First-principles data

| Compound | Case | Functional | Remark | ΔE_max of the proposed path vs. adsorbed reactant [eV] | Maximum of the proposed path's energy profile (separately adsorbed products set to zero) [eV] |
|---|---|---|---|---|---|
| reaction Al(CH3)* → Al* + CH3* on Al/Co-terminated CoAl(110) precovered with 7.7 Al(CH3) per nm² | A = 0.91 nm² | optB88-vdW//rev-vdW-DF2 | the same calculation in rev-vdW-DF2 missed its lab check on clean surfaces' barriers; no saddle, and the path may rise further | 2.40 | 0.30 |